Calculated properties

amorphous phase of In-Ga-Zn-O with 2:1:1 cation stoichiometry, nearest metal to an H on metal at interstitial H (charge -1)
functional: r²SCAN ΔSCF
remark: not checked against measurements; a learned potential made the glass; some sites aren't minima in HSE06; some sites include a lasting rearrangement of the glass; most sites probably have a lower form
1σ width of the In 3d core-level shift (CLS) distribution for the 14 sites where that species is In: 0.23 eV